Computed values

the gas-phase dissociative ionization e⁻ + AlMe2(SiCl3) → AlMe2⁺ + SiCl3 + 2 e⁻ by ωB97M-V//ωB97X-D3(BJ) (remark: not checked against measurements) => thermochemical threshold at 0 K 9.27 eV
gas-phase electron–VOCl collision process yielding the VCl⁺ fragment ion, a neutral O atom and 2 free electrons by B2GP-PLYP-D3(BJ)//ωB97X-D3(BJ) (remark: not checked against measurements) => thermochemical threshold at 0 K 14.05 eV
gas-phase dissociative electron attachment e⁻ + ZrCl3(OPh) → ZrCl3 + OPh⁻ by r2SCAN-D4//ωB97X-D3(BJ) (remark: not checked against measurements) => thermochemical threshold at 0 K 1.94 eV
gas-phase reaction e + WOCl$_{4}$(OH$_{2}$) → H$_{2}$O⁺ + WOCl$_{4}$ + 2e by PBE0-D3(BJ)//ωB97X-D3(BJ) (remark: not checked against measurements) => thermochemical threshold at 0 K 12.97 eV
formation of the ion–neutral complex NO$_{3}$⁺ from HNO$_{3}$ by electron impact in the gas phase (other products: H + 2e⁻), parent molecule: nitric acid by PBE0-D3(BJ)//ωB97X-D3(BJ) => thermochemical threshold at 0 K 15.86 eV
the gas-phase dissociative electron attachment e⁻ + CFClI2 → CClI2⁻ + F by ωB97M-V//ωB97X-D3(BJ) (remark: not checked against measurements) => thermochemical threshold at 0 K 2.10 eV
gas-phase ion-pair formation e⁻ + Ta(NtBu)Cl → Ta(NtBu)⁺ + Cl⁻ + e⁻ by ωB97M-V//ωB97X-D3(BJ) (remark: not checked against measurements; spin-contaminated; a ground state's spin is unsure) => thermochemical threshold at 0 K 7.83 eV
dissociative attachment process e + SnOI → I + SnO⁻ in the gas phase by B2GP-PLYP-D3(BJ)//ωB97X-D3(BJ) (remark: not checked against measurements) => thermochemical threshold at 0 K -0.01 eV
gas-phase ion-pair formation e⁻ + SiF3(OSiMe3) → SiF2(OSiMe3)⁺ (rearranged) + F⁻ + e⁻ by PBE0-D3(BJ)//ωB97X-D3(BJ) (remark: not checked against measurements) => thermochemical threshold at 0 K 9.55 eV
gas-phase dissociative ionization e⁻ + Ti(MeCp)F3 → TiF3 + MeCp⁺ + 2 e⁻ by ωB97M-V//ωB97X-D3(BJ) (remark: not checked against measurements; a ground state's spin is unsure) => thermochemical threshold at 0 K 11.01 eV
the gas-phase dissociative electron attachment e⁻ + SiH(vinyl) → SiH⁻ + C2H3 by r2SCAN-D4//ωB97X-D3(BJ) (remark: not checked against measurements) => thermochemical threshold at 0 K 1.92 eV
ion-pair production in the gas phase (e + SiH$_{2}$(OH)$_{2}$ → SiH(OH)$_{2}$⁺ + H⁻ + e) by CCSD(T)//ωB97X-D3(BJ) (remark: not checked against measurements) => thermochemical threshold at 0 K 10.15 eV
gas-phase ion-pair process e⁻ + TeBr(NH$_{2}$) → TeBr⁺ + NH$_{2}$⁻ + e⁻ by PBE0-D3(BJ)//ωB97X-D3(BJ) (remark: not checked against measurements) => thermochemical threshold at 0 K 10.37 eV
gas-phase dissociative electron attachment e⁻ + MgEt(OH) → Mg(OH) + C2H5⁻ by PBE0-D3(BJ)//ωB97X-D3(BJ) (remark: not checked against measurements) => thermochemical threshold at 0 K 2.64 eV
Cl⁻ formation from gaseous SnClI$_{2}$ by electron-induced ion-pair dissociation, leaving a rearranged SnI$_{2}$⁺ fragment by r2SCAN-D4//ωB97X-D3(BJ) (remark: not checked against measurements) => thermochemical threshold at 0 K 7.35 eV
reaction RuCl2(CO)2(g) + e⁻ → RuCl2(CO)(g) + CO⁺(g) + 2e⁻ by PBE0-D3(BJ)//ωB97X-D3(BJ) (remark: not checked against measurements) => thermochemical threshold at 0 K 15.66 eV
gas-phase dissociative electron attachment e⁻ + Zr(MeCp)2Me(OMe) → Zr(MeCp)2(OMe)⁻ + CH3 by ωB97M-V//ωB97X-D3(BJ) (remark: not checked against measurements) => thermochemical threshold at 0 K 2.47 eV
gas-phase dissociative electron attachment e⁻ + MoO(Me-amd)2 → Mo(Me-amd)2 + O⁻, Me-amd: N,N'-dimethylacetamidinato by r2SCAN-D4//ωB97X-D3(BJ) (remark: not checked against measurements) => thermochemical threshold at 0 K 5.59 eV
gas-phase dissociative ionization e⁻ + InMe(OH2) → In(OH2)⁺ + CH3 + 2 e⁻ by r2SCAN-D4//ωB97X-D3(BJ) (remark: not checked against measurements) => thermochemical threshold at 0 K 7.27 eV
gas-phase ion-pair formation e⁻ + HfCl3(acac) → HfCl2(acac)⁺ + Cl⁻ + e⁻, acac: acetylacetonato by ωB97M-V//ωB97X-D3(BJ) (remark: not checked against measurements) => thermochemical threshold at 0 K 6.85 eV
electron-induced loss of a singly charged fluorine cation from gas-phase SiF$_{3}$(OCH$_{2}$CF$_{3}$) leaving neutral SiF$_{2}$(OCH$_{2}$CF$_{3}$) and 2 free electrons by B2GP-PLYP-D3(BJ)//ωB97X-D3(BJ) (remark: not checked against measurements) => thermochemical threshold at 0 K 24.31 eV
gas-phase dissociative electron attachment e⁻ + InMe2(dmae) → InMe2 + dmae⁻, dmae: 2-dimethylaminoethoxo by B2GP-PLYP-D3(BJ)//ωB97X-D3(BJ) (remark: not checked against measurements) => thermochemical threshold at 0 K 2.40 eV
electron-induced loss of a singly charged chlorine cation from gas-phase CoClBr leaving neutral CoBr and 2 free electrons by r2SCAN-D4//ωB97X-D3(BJ) (remark: not checked against measurements) => thermochemical threshold at 0 K 17.32 eV
gas-phase reaction e + TiF$_{3}$(NH$_{2}$) → NH$_{2}$⁺ + TiF$_{3}$ + 2e by CCSD(T)//ωB97X-D3(BJ) (remark: not checked against measurements) => thermochemical threshold at 0 K 14.74 eV